Computed values

With ωB97M-V/SMD//B3LYP-D4, we obtain for the aqueous cleavage of the Ti-N bond of Ti(OOH)(OH)2-NHTi(OH)3 (a cluster model of titanium nitride in peroxide) by water (hydrolysis in pure H₂O, 3 explicit waters in addition to the reactants) (remark: this method missed its lab check; the metal has fewer neighbors than in many solids, so may react far more easily than its film; the metal may hold too few waters; ωB97M-V's barriers on metals are below measured ones; forms with a further bridge, which can be much lower, were left out) a gas-phase electronic contribution to ΔG‡ at 25 °C of 35.8 kJ mol⁻¹, a continuum solvation correction ΔΔG_solv to the free-energy barrier at 25 °C of -6.7 kJ mol⁻¹, a zero-point vibrational energy (ZPVE) contribution to the Gibbs energy of activation at 25 °C of -8.6 kJ mol⁻¹, a finite-temperature enthalpy correction to the Gibbs free energy barrier (without ZPVE) at 25 °C of -1.9 kJ mol⁻¹ and a -TΔS term in the Gibbs free energy barrier at 25 °C of 4.6 kJ mol⁻¹. With ωB97M-V/SMD//B3LYP-D4, we obtain for the aqueous cleavage of the Si-H bond of Si(OSiH3)3-H (a cluster model of silicon's native oxide) by water (helped by ethylenediamine) (3 extra explicit H2O, [etchant] = 1 M, associative pathway) (remark: this method missed its lab check) a gas-phase electronic contribution to ΔG‡ at 25 °C of -21.3 kJ mol⁻¹, a continuum solvation correction ΔΔG_solv to the free-energy barrier at 25 °C of 25.4 kJ mol⁻¹, a zero-point vibrational energy (ZPVE) contribution to the Gibbs energy of activation at 25 °C of 0.1 kJ mol⁻¹, a finite-temperature enthalpy correction to the Gibbs free energy barrier (without ZPVE) at 25 °C of -3.7 kJ mol⁻¹ and a -TΔS term in the Gibbs free energy barrier at 25 °C of 67.5 kJ mol⁻¹. With ωB97M-V/SMD//B3LYP-D4, we obtain for the aqueous Si(OH)F$_2$-OSiH$_3$ + HF$_2$⁻ reaction (Si–O cleavage, SiO$_2$ cluster model) (6 extra explicit H2O, [etchant] = 1 M, associative pathway) (remark: this method missed its lab check) a gas-phase electronic contribution to ΔG‡ at 25 °C of -15.8 kJ mol⁻¹, a continuum solvation correction ΔΔG_solv to the free-energy barrier at 25 °C of 47.1 kJ mol⁻¹, a zero-point vibrational energy (ZPVE) contribution to the Gibbs energy of activation at 25 °C of -1.8 kJ mol⁻¹, a finite-temperature enthalpy correction to the Gibbs free energy barrier (without ZPVE) at 25 °C of -1.0 kJ mol⁻¹ and a -TΔS term in the Gibbs free energy barrier at 25 °C of 0.7 kJ mol⁻¹. Calculations on the reaction of Si(NH$_2$)F$_2$-NHSiH$_3$ (SiN cluster model) with liquid water to break the Si-N bond (in neat water with 3 additional explicit waters, associative route) with ωB97M-V/SMD//B3LYP-D4 (remark: this method missed its lab check; probably overstates the barrier, as another protonated group would leave first; another path, with a much lower barrier, may be taken instead; ωB97M-V's Si-N barriers are far below those from measured etch rates) yield a gas-phase electronic contribution to ΔG‡ at 25 °C of 36.4 kJ mol⁻¹, a continuum solvation correction ΔΔG_solv to the free-energy barrier at 25 °C of 23.7 kJ mol⁻¹, a zero-point vibrational energy (ZPVE) contribution to the Gibbs energy of activation at 25 °C of -9.7 kJ mol⁻¹, a finite-temperature enthalpy correction to the Gibbs free energy barrier (without ZPVE) at 25 °C of -6.7 kJ mol⁻¹ and a -TΔS term in the Gibbs free energy barrier at 25 °C of 16.6 kJ mol⁻¹. With ωB97M-V/SMD//B3LYP-D4, we obtain for the aqueous cleavage of the Si-C bond of Si(OH)3-C2H5 (a cluster model of a low-k film, as made or after a plasma) by F⁻ (3 further explicit waters, etchant at 1 mol/L, associative path) (remark: this method missed its lab check) a gas-phase electronic contribution to ΔG‡ at 25 °C of 18.6 kJ mol⁻¹, a continuum solvation correction ΔΔG_solv to the free-energy barrier at 25 °C of 86.7 kJ mol⁻¹, a zero-point vibrational energy (ZPVE) contribution to the Gibbs energy of activation at 25 °C of 5.6 kJ mol⁻¹, a finite-temperature enthalpy correction to the Gibbs free energy barrier (without ZPVE) at 25 °C of -5.1 kJ mol⁻¹ and a -TΔS term in the Gibbs free energy barrier at 25 °C of 65.3 kJ mol⁻¹. With ωB97M-V/SMD//B3LYP-D4, we obtain for wet-chemical Si-H bond oxidation by aqueous H$_2$O$_2$ in a SiH$_2$(GeH$_3$)-H cluster representing SiGe (3 more waters included explicitly, 1 mol dm⁻³ etchant, oxidation proceeds stepwise) (remark: this method missed its lab check) a gas-phase electronic contribution to ΔG‡ at 25 °C of 79.6 kJ mol⁻¹, a continuum solvation correction ΔΔG_solv to the free-energy barrier at 25 °C of 22.9 kJ mol⁻¹, a zero-point vibrational energy (ZPVE) contribution to the Gibbs energy of activation at 25 °C of -4.3 kJ mol⁻¹, a finite-temperature enthalpy correction to the Gibbs free energy barrier (without ZPVE) at 25 °C of 1.6 kJ mol⁻¹ and a -TΔS term in the Gibbs free energy barrier at 25 °C of 40.6 kJ mol⁻¹. Calculations on the aqueous oxidation of the Si-Si bond of Si(GeH3)2(OH)-SiH3 (a cluster model of SiGe) by peracetic acid (3 more waters included explicitly, 1 mol dm⁻³ etchant, oxidation proceeds stepwise) with ωB97M-V/SMD//B3LYP-D4 (remark: this method missed its lab check) yield a gas-phase electronic contribution to ΔG‡ at 25 °C of 47.8 kJ mol⁻¹, a continuum solvation correction ΔΔG_solv to the free-energy barrier at 25 °C of -19.4 kJ mol⁻¹, a zero-point vibrational energy (ZPVE) contribution to the Gibbs energy of activation at 25 °C of 3.2 kJ mol⁻¹, a finite-temperature enthalpy correction to the Gibbs free energy barrier (without ZPVE) at 25 °C of -1.9 kJ mol⁻¹ and a -TΔS term in the Gibbs free energy barrier at 25 °C of 61.2 kJ mol⁻¹. With ωB97M-V/SMD//B3LYP-D4, we obtain for the aqueous cleavage of the Si-O bond of SiF3-OAs(OH)2 (a cluster model of arsenic-doped oxide) by F⁻ (3 extra explicit H2O, [etchant] = 1 M, associative pathway) (remark: this method missed its lab check) a gas-phase electronic contribution to ΔG‡ at 25 °C of 114.9 kJ mol⁻¹, a continuum solvation correction ΔΔG_solv to the free-energy barrier at 25 °C of -74.5 kJ mol⁻¹, a zero-point vibrational energy (ZPVE) contribution to the Gibbs energy of activation at 25 °C of -8.0 kJ mol⁻¹, a finite-temperature enthalpy correction to the Gibbs free energy barrier (without ZPVE) at 25 °C of -7.2 kJ mol⁻¹ and a -TΔS term in the Gibbs free energy barrier at 25 °C of 14.7 kJ mol⁻¹. Calculations on the Si-N bond-breaking reaction in wet etching of silicon nitride by aqueous F⁻ (cluster model Si(OH)$_3$-NHSiH$_3$) (1 further explicit water, etchant at 1 mol/L, associative path) with ωB97M-V/SMD//B3LYP-D4 (remark: this method missed its lab check; with so few waters the separated reactants lie too high, so the etchant seems too reactive; ωB97M-V's Si-N barriers are far below those from measured etch rates) yield a gas-phase electronic contribution to ΔG‡ at 25 °C of 75.0 kJ mol⁻¹, a continuum solvation correction ΔΔG_solv to the free-energy barrier at 25 °C of -31.6 kJ mol⁻¹, a zero-point vibrational energy (ZPVE) contribution to the Gibbs energy of activation at 25 °C of 0.4 kJ mol⁻¹, a finite-temperature enthalpy correction to the Gibbs free energy barrier (without ZPVE) at 25 °C of -3.0 kJ mol⁻¹ and a -TΔS term in the Gibbs free energy barrier at 25 °C of 6.9 kJ mol⁻¹. With ωB97M-V/SMD//B3LYP-D4, we obtain for the aqueous etch step in which the Si-O bond of the Sn-silicate cluster Si(OH)$_3$-OSn(OH)$_3$ is acid-hydrolyzed with H$_3$O⁺ (3 extra explicit H2O, [etchant] = 1 M, associative pathway) (remark: this method missed its lab check; the metal has fewer neighbors than in many solids, so may react far more easily than its film; the metal may hold too few waters; forms with a further bridge, which can be much lower, were left out) a gas-phase electronic contribution to ΔG‡ at 25 °C of 87.8 kJ mol⁻¹, a continuum solvation correction ΔΔG_solv to the free-energy barrier at 25 °C of -25.5 kJ mol⁻¹, a zero-point vibrational energy (ZPVE) contribution to the Gibbs energy of activation at 25 °C of -4.4 kJ mol⁻¹, a finite-temperature enthalpy correction to the Gibbs free energy barrier (without ZPVE) at 25 °C of -5.7 kJ mol⁻¹ and a -TΔS term in the Gibbs free energy barrier at 25 °C of 11.7 kJ mol⁻¹. Calculations on the aqueous cleavage of the Ge-Cl bond of Ge(OH)3-Cl by H2O2 (keeping its O-O bond) (3 further explicit waters, etchant at 1 mol/L, associative path) with ωB97M-V/SMD//B3LYP-D4 (remark: this method missed its lab check) yield a gas-phase electronic contribution to ΔG‡ at 25 °C of -71.7 kJ mol⁻¹, a continuum solvation correction ΔΔG_solv to the free-energy barrier at 25 °C of 54.5 kJ mol⁻¹, a zero-point vibrational energy (ZPVE) contribution to the Gibbs energy of activation at 25 °C of 9.7 kJ mol⁻¹, a finite-temperature enthalpy correction to the Gibbs free energy barrier (without ZPVE) at 25 °C of -6.1 kJ mol⁻¹ and a -TΔS term in the Gibbs free energy barrier at 25 °C of 64.9 kJ mol⁻¹. Calculations on OH⁻ attack in water that opens the Si(OH)$_2$O(SiH$_2$O)$_2$ ring (a cluster mimicking strained SiO$_2$) at the Si–O bond of Si(OH)$_2$-O (3 extra explicit H2O, [etchant] = 1 M, associative pathway) with ωB97M-V/SMD//B3LYP-D4 (remark: this method missed its lab check) yield a gas-phase electronic contribution to ΔG‡ at 25 °C of 52.6 kJ mol⁻¹, a continuum solvation correction ΔΔG_solv to the free-energy barrier at 25 °C of 6.9 kJ mol⁻¹, a zero-point vibrational energy (ZPVE) contribution to the Gibbs energy of activation at 25 °C of -6.8 kJ mol⁻¹, a finite-temperature enthalpy correction to the Gibbs free energy barrier (without ZPVE) at 25 °C of -3.2 kJ mol⁻¹ and a -TΔS term in the Gibbs free energy barrier at 25 °C of 8.0 kJ mol⁻¹. Calculations on the aqueous cleavage of the Ga-Sb bond of Ga(OH)2(H2O)-SbH2 (a cluster model of GaSb) by acid hydrolysis with H3O⁺ (3 further explicit waters, etchant at 1 mol/L, hydrolysis) with ωB97M-V/SMD//B3LYP-D4 (remark: this method missed its lab check; the metal has fewer neighbors than in many solids, so may react far more easily than its film; the metal may hold too few waters; ωB97M-V's barriers on metals are below measured ones) yield a gas-phase electronic contribution to ΔG‡ at 25 °C of 172.2 kJ mol⁻¹, a continuum solvation correction ΔΔG_solv to the free-energy barrier at 25 °C of -55.0 kJ mol⁻¹, a zero-point vibrational energy (ZPVE) contribution to the Gibbs energy of activation at 25 °C of -18.7 kJ mol⁻¹, a finite-temperature enthalpy correction to the Gibbs free energy barrier (without ZPVE) at 25 °C of 0.9 kJ mol⁻¹ and a -TΔS term in the Gibbs free energy barrier at 25 °C of -2.1 kJ mol⁻¹. Calculations on neutral Y–O bond hydrolysis in Y(OH)$_2$(H$_2$O)–OY(OH)$_2$(H$_2$O) (Y$_2$O$_3$ cluster model) in water (hydrolysis in pure H₂O, 3 explicit waters in addition to the reactants) with ωB97M-V/SMD//B3LYP-D4 (remark: this method missed its lab check; rough, as its top isn't a saddle; the metal has fewer neighbors than in many solids, so may react far more easily than its film; the metal may hold too few waters; ωB97M-V's barriers on metals are below measured ones; forms with a further bridge, which can be much lower, were left out) yield a gas-phase electronic contribution to ΔG‡ at 25 °C of 17.5 kJ mol⁻¹, a continuum solvation correction ΔΔG_solv to the free-energy barrier at 25 °C of 21.1 kJ mol⁻¹, a zero-point vibrational energy (ZPVE) contribution to the Gibbs energy of activation at 25 °C of 2.2 kJ mol⁻¹, a finite-temperature enthalpy correction to the Gibbs free energy barrier (without ZPVE) at 25 °C of -0.7 kJ mol⁻¹ and a -TΔS term in the Gibbs free energy barrier at 25 °C of -1.1 kJ mol⁻¹. With ωB97M-V/SMD//B3LYP-D4, we obtain for neutral Si–O bond hydrolysis in Si(OH)$_3$–OSiH$_3$ (SiO$_2$ cluster model) in water (in neat water with 3 additional explicit waters, associative route) (remark: this method missed its lab check) a gas-phase electronic contribution to ΔG‡ at 25 °C of 6.4 kJ mol⁻¹, a continuum solvation correction ΔΔG_solv to the free-energy barrier at 25 °C of 9.0 kJ mol⁻¹, a zero-point vibrational energy (ZPVE) contribution to the Gibbs energy of activation at 25 °C of 17.4 kJ mol⁻¹, a finite-temperature enthalpy correction to the Gibbs free energy barrier (without ZPVE) at 25 °C of -7.0 kJ mol⁻¹ and a -TΔS term in the Gibbs free energy barrier at 25 °C of 59.7 kJ mol⁻¹. Calculations on the aqueous B(OH)$_2$-NHSiH$_3$ + OH⁻ reaction (B–N cleavage, SiBN cluster model) (3 extra explicit H2O, [etchant] = 1 M, associative pathway) with ωB97M-V/SMD//B3LYP-D4 (remark: this method missed its lab check) yield a gas-phase electronic contribution to ΔG‡ at 25 °C of -59.5 kJ mol⁻¹, a continuum solvation correction ΔΔG_solv to the free-energy barrier at 25 °C of 55.9 kJ mol⁻¹, a zero-point vibrational energy (ZPVE) contribution to the Gibbs energy of activation at 25 °C of 6.1 kJ mol⁻¹, a finite-temperature enthalpy correction to the Gibbs free energy barrier (without ZPVE) at 25 °C of -2.8 kJ mol⁻¹ and a -TΔS term in the Gibbs free energy barrier at 25 °C of 58.3 kJ mol⁻¹. With ωB97M-V/SMD//B3LYP-D4, we obtain for H$_2$SO$_4$-induced Si–O bond scission in Si(CH$_3$)$_3$–OSiH$_3$ (low-k OSG cluster model) in water (microsolvated by 3 additional H2O, c(preassociated etchant) = 1 mol/L, direct path without an adduct) (remark: this method missed its lab check) a gas-phase electronic contribution to ΔG‡ at 25 °C of -24.9 kJ mol⁻¹, a continuum solvation correction ΔΔG_solv to the free-energy barrier at 25 °C of 56.9 kJ mol⁻¹, a zero-point vibrational energy (ZPVE) contribution to the Gibbs energy of activation at 25 °C of 5.6 kJ mol⁻¹, a finite-temperature enthalpy correction to the Gibbs free energy barrier (without ZPVE) at 25 °C of 4.2 kJ mol⁻¹ and a -TΔS term in the Gibbs free energy barrier at 25 °C of 46.2 kJ mol⁻¹. Calculations on the [B(OH)$_2$F-OSiH$_3$]⁻ + OH⁻ reaction (B–O bond cleavage, aqueous, cluster model of borosilicate glass) (3 additional explicit water molecules, 1 M etchant, dissociative pathway) with ωB97M-V/SMD//B3LYP-D4 (remark: this method missed its lab check; continuum solvation is poor at so high a charge) yield a gas-phase electronic contribution to ΔG‡ at 25 °C of 216.3 kJ mol⁻¹, a continuum solvation correction ΔΔG_solv to the free-energy barrier at 25 °C of -204.5 kJ mol⁻¹, a zero-point vibrational energy (ZPVE) contribution to the Gibbs energy of activation at 25 °C of 11.5 kJ mol⁻¹, a finite-temperature enthalpy correction to the Gibbs free energy barrier (without ZPVE) at 25 °C of -5.1 kJ mol⁻¹ and a -TΔS term in the Gibbs free energy barrier at 25 °C of 61.6 kJ mol⁻¹. Calculations on aqueous-phase silicon–oxygen bond scission by HF with H$_3$O⁺ participation in silicon oxynitride modeled as the Si(NHSiH$_3$)$_2$(OH)-OSiH$_3$ cluster (3 extra explicit H2O, [preassociated etchant] = 1 M, associative mechanism) with ωB97M-V/SMD//B3LYP-D4 (remark: this method missed its lab check) yield a gas-phase electronic contribution to ΔG‡ at 25 °C of 22.5 kJ mol⁻¹, a continuum solvation correction ΔΔG_solv to the free-energy barrier at 25 °C of 19.6 kJ mol⁻¹, a zero-point vibrational energy (ZPVE) contribution to the Gibbs energy of activation at 25 °C of -1.7 kJ mol⁻¹, a finite-temperature enthalpy correction to the Gibbs free energy barrier (without ZPVE) at 25 °C of -1.4 kJ mol⁻¹ and a -TΔS term in the Gibbs free energy barrier at 25 °C of 1.6 kJ mol⁻¹. With ωB97M-V/SMD//B3LYP-D4, we obtain for the aqueous cleavage of the Ti-N bond of Ti(NH2)3-NHTi(NH2)3 (a cluster model of a nitrogen-rich nitride of Ti) by HF (3 further explicit waters, etchant at 1 mol/L, a path on which the metal first binds the new group) (remark: this method missed its lab check; the metal has fewer neighbors than in many solids, so may react far more easily than its film; the metal may hold too few waters; ωB97M-V's barriers on metals are below measured ones; forms with a further bridge, which can be much lower, were left out) a gas-phase electronic contribution to ΔG‡ at 25 °C of -5.8 kJ mol⁻¹, a continuum solvation correction ΔΔG_solv to the free-energy barrier at 25 °C of 58.5 kJ mol⁻¹, a zero-point vibrational energy (ZPVE) contribution to the Gibbs energy of activation at 25 °C of -12.4 kJ mol⁻¹, a finite-temperature enthalpy correction to the Gibbs free energy barrier (without ZPVE) at 25 °C of 0.5 kJ mol⁻¹ and a -TΔS term in the Gibbs free energy barrier at 25 °C of -0.1 kJ mol⁻¹. Calculations on the aqueous oxidation of the Si-H bond of Si(AsH2)(SiH3)(OH)-H (a cluster model of silicon with arsenic) by H2O2 (3 more waters included explicitly, 1 mol dm⁻³ etchant, oxidation proceeds stepwise) with ωB97M-V/SMD//B3LYP-D4 (remark: this method missed its lab check) yield a gas-phase electronic contribution to ΔG‡ at 25 °C of 11.0 kJ mol⁻¹, a continuum solvation correction ΔΔG_solv to the free-energy barrier at 25 °C of 54.9 kJ mol⁻¹, a zero-point vibrational energy (ZPVE) contribution to the Gibbs energy of activation at 25 °C of 2.5 kJ mol⁻¹, a finite-temperature enthalpy correction to the Gibbs free energy barrier (without ZPVE) at 25 °C of -4.6 kJ mol⁻¹ and a -TΔS term in the Gibbs free energy barrier at 25 °C of 62.8 kJ mol⁻¹. With ωB97M-V/SMD//B3LYP-D4, we obtain for aqueous Ge–N bond cleavage by H2O in Ge(OH)$_3$-NHGe(OH)$_3$ (oxidized Ge nitride surface cluster) (in neat water with 3 additional explicit waters, associative route) (remark: this method missed its lab check) a gas-phase electronic contribution to ΔG‡ at 25 °C of 2.6 kJ mol⁻¹, a continuum solvation correction ΔΔG_solv to the free-energy barrier at 25 °C of -4.8 kJ mol⁻¹, a zero-point vibrational energy (ZPVE) contribution to the Gibbs energy of activation at 25 °C of 14.4 kJ mol⁻¹, a finite-temperature enthalpy correction to the Gibbs free energy barrier (without ZPVE) at 25 °C of -4.6 kJ mol⁻¹ and a -TΔS term in the Gibbs free energy barrier at 25 °C of 55.3 kJ mol⁻¹. With ωB97M-V/SMD//B3LYP-D4, we obtain for Ge-Ge bond cleavage by F⁻ in the germanium cluster model Ge(OH)$_3$-GeH$_3$ in water (3 extra explicit H2O, [etchant] = 1 M, associative pathway) (remark: this method missed its lab check; ωB97M-V's barriers for Ge and SiGe are far above those from measured etch rates) a gas-phase electronic contribution to ΔG‡ at 25 °C of -75.2 kJ mol⁻¹, a continuum solvation correction ΔΔG_solv to the free-energy barrier at 25 °C of 145.2 kJ mol⁻¹, a zero-point vibrational energy (ZPVE) contribution to the Gibbs energy of activation at 25 °C of -1.2 kJ mol⁻¹, a finite-temperature enthalpy correction to the Gibbs free energy barrier (without ZPVE) at 25 °C of -5.7 kJ mol⁻¹ and a -TΔS term in the Gibbs free energy barrier at 25 °C of 68.0 kJ mol⁻¹. With ωB97M-V/SMD//B3LYP-D4, we obtain for aqueous Si–H oxidation of SiHF$_2$-H with H$_2$O$_2$ as the oxidant (3 more waters included explicitly, 1 mol dm⁻³ etchant, oxidation proceeds stepwise) (remark: this method missed its lab check) a gas-phase electronic contribution to ΔG‡ at 25 °C of 21.9 kJ mol⁻¹, a continuum solvation correction ΔΔG_solv to the free-energy barrier at 25 °C of 17.5 kJ mol⁻¹, a zero-point vibrational energy (ZPVE) contribution to the Gibbs energy of activation at 25 °C of -1.8 kJ mol⁻¹, a finite-temperature enthalpy correction to the Gibbs free energy barrier (without ZPVE) at 25 °C of -0.2 kJ mol⁻¹ and a -TΔS term in the Gibbs free energy barrier at 25 °C of 47.4 kJ mol⁻¹.